Calculated properties

Cu at the Σ5 (310)[001] symmetric tilt boundary in body-centred cubic Mo (taking the place of molybdenum atoms, 6.37 solute atoms per square nanometre) was studied in PBEsol + Landauer transport (remark: the same calculation in r2SCAN missed its lab check on pure metals' clean boundaries; the solute changed the boundary's structure; may not be converged), where its Δγ_GB (specific resistance change from the clean GB) equals 0.266 fΩ m², its area-normalized resistance equals 0.904 fΩ m², its ⟨R⟩, average electron reflection probability equals 53.3 % and its Landauer conductance per unit cross-sectional area equals 0.5902 ×10¹⁵ S/m².
interstitial C near the interface of SiO2 on the polar faces of 4H-SiC (6.1 Å into the 4H-SiC from interface 2, the C face, (000-1), of 4H-SiC against SiO2, bonded to 1 C + 2 Si at charge +2, bonded to 4 Si at charge -2) was studied in TASK (remark: one site in one model; a lower state of another sort isn't counted; the same calculation in HSE06 missed its lab check), where its thermodynamic transition level ε(+2/+1) relative to the 4H-SiC valence band maximum equals 0.66 eV.
Within ωB97M-V//ωB97X-D3(BJ), the gas-phase dissociation PH2(NEtMe) → PH2 + NEtMe (remark: not checked against measurements) is found to have a BDE at 0 K of 2.80 eV.
Within RPBE//rev-vdW-DF2, CHNC(ads) → CH(ads) + CN(ads) on Ru(10-11) is found to have a barrier height from the adsorbed reactant to the transition state of 0.30 eV.
Within B2GP-PLYP-D3(BJ)//ωB97X-D3(BJ), the gas-phase ion-pair formation e⁻ + SnMeCl2 → SnCl2⁻ + CH3⁺ + e⁻ (remark: not checked against measurements) is found to have a 0 K thermochemical limit for the reaction of 9.08 eV.
Within ωB97M-V/SMD//B3LYP-D4, the intermediate in the aqueous cleavage of the Si-O bond of Si(CH3)3-OSi(OH)3 (a cluster model of a silylated oxide or low-k film) by OH⁻ with N(CH3)4⁺ (3 further explicit waters, etchant at 1 mol/L, its parts already together, associative path; at this point: adduct) is found to have a Wiberg bond order between the central Si and the leaving O of 0.39, a partial charge on the central Si from IAO population analysis of 1.51 e and a leaving-oxygen IAO charge of -1.03 e.
Within HSE06-D3(BJ)//r2SCAN+rVV10, the ligand transfer F* + AlCl2(CH3) → Cl* + AlFCl(CH3), which hands Cl to a top Zr atom (originally bonded to 6 F) on (100)-oriented β-ZrF4 surface (cell area 1.54 nm²) (remark: r2SCAN+rVV10 missed its lab check on barriers; a higher saddle may lie on the way) is found to have an activation energy from the adsorbed state of 0.02 eV, a transition-state energy relative to the separated reactants of -1.63 eV, a reverse barrier from the adsorbed products of 0.17 eV and an overall energy barrier, desorption included (largest energy rise from any state to any later state) of 1.81 eV.
The band of the Si-O stretch of OH bonded to Si (mixed with the motion of the slab's own bonds; 2 modes per cell) at the reacting site before the step O-H* + SiMe3(NMe2) → O-SiMe3* + HNMe2 on OH-terminated 4H-SiC(0001) (one OH per surface Si atom) (simulation cell of 1.0 nm²) was studied in DFT-PBEsol (remark: not checked against measurements; an idealized termination), where its infrared intensity per cell for polarization perpendicular to the surface equals 58 km/mol.
Within r2SCAN+rVV10, the 180° domain wall on (100) in polar orthorhombic (Pca21) HfO2 (unflipped tetragonal pattern, half-cell-shifted polar layers, under 0% (a) and -1.5% (b) strain orthogonal to the polar axis) (remark: not checked against measurements) is found to have a σ_DW of 525 mJ/m², a wall-migration barrier for the entire wall advancing one step, each O staying in its own cation tetrahedron of 6.2 mJ/m², an E_crit for rigid DW motion (0 K, O remaining in its cation tetrahedron) of 0.70 MV/cm, a change of P across the DW, with O remaining inside its cation tetrahedron of 113.0 μC cm⁻² and a domain-wall expansion (wall-normal) of 13 pm.
An O atom (bonded to 3 In; 3.74 Å from the defect) at interstitial H (charge -1; as a hydroxyl; nearest metals Ga at 2.5 Å, In at 2.6 Å, In at 2.7 Å, Ga at 2.8 Å and In at 3.1 Å) in amorphous mixed oxide of indium, gallium and zinc in the atomic proportions 4:1:1 was studied in HSE06 on r2SCAN geometries (remark: such values missed their lab check; a learned potential made the glass; metals trap two of the electrons, and in HSE06 such forms are almost never as stable as charge +1; includes a lasting rearrangement of the glass), where its ¹⁷O NMR quadrupolar coupling parameter C_Q equals 6.53 MHz.
the gas-phase ion-pair formation e⁻ + MoCpCl → MoCl⁺ + Cp⁻ + e⁻ was studied in ωB97M-V//ωB97X-D3(BJ) (remark: not checked against measurements), where its 0 K thermochemical limit for the reaction equals 10.05 eV.
An O atom (bonded to 1 In, 1 Ga and 1 Zn at 1.83 to 2.11 Å) in amorphous mixed oxide of indium, gallium and zinc in the atomic proportions 1:1:2 (pristine, quenched model 3) was studied in HSE06 on r2SCAN geometries (remark: such values missed their lab check; a learned potential made the glass), where its ¹⁷O NMR quadrupolar coupling parameter C_Q equals -2.56 MHz.